Computed values

crystal & space group & method & N(E$_F$) [per eV per atom] \\
\hline
C14 Laves phase PrMn$_2$ & - & r²SCAN & 0.63 \\
α-Ta5Si3 & I4/mcm & r²SCAN & 0.42 \\
orthorhombic Y$_3$SeO$_7$ & C222$_1$ & r²SCAN & 0.15 \\
CaPt3Al6 & P21/m & r²SCAN & 0.28 \\